Simulation summary

Crystal  Symmetry  Case  Theory  Remark  Result
LiBa₃LaTeO₈  Cmcm  -  r2SCAN+rVV10  -  density 6.29 g/cm³; energy above competing phases 25 meV/atom; cohesive energy 5.40 eV/atom
Ti₂Cu₂P₃  R-3m  -  r²SCAN  -  formation energy -0.76 eV per atom
InGaS3  Cmc21  -  rev-vdW-DF2  -  volume 22.6 Å³ per atom
Sr₄HfIr₂TaO₁₂  P-1  (1 -1 2) surface  r²SCAN  -  work function 4.57 eV
RbHgBr₃  P4/mmm  -  r2SCAN+rVV10  -  net magnetic moment 0.00 μB per atom
CdSc2Se4  Fd-3m  -  a fit to the RPA's screening (on r2SCAN's bands)  -  inverse range of the screening 1.22 Å⁻¹
GdHg11PSe4S7  Pc  -  r2SCAN+rVV10  -  formation energy -0.33 eV per atom
MgNiInTaO₆  R3  -  r²SCAN  -  volume 11.1 Å³ per atom
BaCaMgTe₃  Cmcm  -  r2SCAN+rVV10  -  volume 34.1 Å³ per atom
IrBi₂  P31m  -  r²SCAN  -  shear modulus 24 GPa; Young's modulus 61 GPa
Mn₅Sc₂O₈  Cmmm  -  HSE  the magnetic order is undecided  net magnetic moment 0.33 μB per atom
BaSrGeSi₃  Pnma  -  HSE  -  calculated least direct gap 1.21 eV; calculated band gap with spin-orbit coupling 1.10 eV
RbTiO₃  C2/m  (0 0 1) surface  r²SCAN  -  surface energy 0.40 J/m²
Be₆HgH₁₂  R-3  -  r2SCAN+rVV10, without spin-orbit coupling, averaged at 300 K, over all directions  -  mean hole mass 3.03 mₑ
Lu₂Hf₃S₉  C2/m  element: S  r2SCAN+D4  -  energy of a vacancy of S in a face 4.30 eV
HoPaO₄  R-3m  -  r²SCAN  -  formation energy -4.04 eV per atom
Ta5GaSi3  Pnma  -  r²SCAN  -  formation energy -0.49 eV per atom
Ta₅AlC₆  C2/m  (1 0 -1) surface  r²SCAN  -  work function 3.51 eV
Ag₁₅MgCd₈AlGe₇Se₃₂  P1  -  HSEsol  -  calculated band gap 0.73 eV
K₂Na₆Mg₇ZnH₂₄  R-3  -  HSE  -  calculated band gap 3.44 eV
K₇SrAl₈O₁₅N  P-1  (0 0 1) surface  r²SCAN  -  surface energy 1.15 J/m²
ZnInAl4As5Te  Pc  -  r²SCAN  -  net magnetic moment 0.00 μB per atom
higher manganese silicide Mn₄Si₇  -  -  r²SCAN  -  net magnetic moment 0.00 μB per atom
Pb₂HfO₆  P4₂/mnm  -  r²SCAN  -  volume 13.6 Å³ per atom
ThMo₂O₈  P2₁2₁2₁  -  HSE  -  calculated band gap 5.13 eV
TaW  Fd-3m  -  r²SCAN  -  shear modulus 75 GPa; Young's modulus 205 GPa
NaLiTa₇C₆N₂  P3m1  -  r²SCAN  -  formation energy -0.75 eV per atom
Cr3B2  Cmmm  -  r²SCAN  -  bulk modulus 212 GPa
Na₂Sc₃Te₄  P-3m1  -  r2SCAN+rVV10  -  net magnetic moment 0.00 μB per atom
Sr3Al2Hf2SiO12  I41/acd  -  HSE  -  volume 12.9 Å³ per atom
Zn(OH)F  Pnma  -  HSE  -  net magnetic moment 0.00 μB per atom
Zr₁₁N₁₅  C2/m  -  r²SCAN  -  shear modulus 102 GPa; Young's modulus 259 GPa